DFT results

We ran r²SCAN on SrY2Al2Ge2Te3 in R3m and found that its magnetic moment is 0.00 μB per atom. We ran HSE06 on SbO(AsO4) in Pnma and found that its calculated least direct gap is 3.41 eV and its calculated band gap with spin-orbit coupling is 3.39 eV.